DFT results

compound  system  method  remark  result
amorphous InGaZnO₄ cooled from the melt at 3 K/ps  Ga atom (neighbours O at 1.87, 1.88, 1.89, 1.96 and 1.98 Å; nearest metal Zn at 2.82 Å; 4.97 Å from the defect) at an O vacancy (charge +1; the missing O was bonded to 2 Ga and 2 Zn; nearest metals Ga at 1.8 Å, Zn at 2.0 Å, Zn at 2.3 Å, Ga at 2.4 Å and Ga at 3.6 Å)  HSE06 on r2SCAN geometries  a learned potential made the glass; this form is never the stable one in HSE06  spin-up minus spin-down s-electron count in the atomic PAW sphere 0.003 electrons; atomic p spin population (PAW sphere) 0.004 electrons; d spin density integrated over the atom's PAW sphere 0.002 electrons
reaction Ru(MeCp)2* → Ru(MeCp)* + (MeCp)* on Ru(0001)  -  rev-vdW-DF2  this method missed its lab check; the saddle is mainly another motion than the bond's breaking  reaction barrier measured from the adsorbed reactant 1.23 eV; apparent activation energy relative to the gas-phase reactant -0.07 eV